First-principles data

adsorbate-free Cu(111) against model SiOCH (methylated a-SiO$_{2}$, 2.8 Si-bound CH$_{3}$ and 1.4 OH per square nanometre), initial uptake of bis(ethylcyclopentadienyl)ruthenium after the inhibitor aniline (100 Pa; a layer with a one-molecule gap in each cell wherever it stays), P$_{prec}$ = 10 Pa by transition-state theory on r2SCAN+rVV10 (no better than guessing on published processes) (remark: this method missed its lab check on sticking probabilities; first steps on ideal surfaces, not a film's selectivity; one patch of a glass that a learned potential made; the limits are for a further step that takes 1 s or no time; the slab may have a lower form; this approach missed its lab check on selectivity; uptake on Cu(111) is rough; uptake on SiOCH is rough) → lower estimate of log10 of the relative uptake rate, Cu(111) vs. SiOCH, at T = 150 °C -2.9, upper limit of log10 of the uptake rate on Cu(111) over that on SiOCH at 150 °C 1.1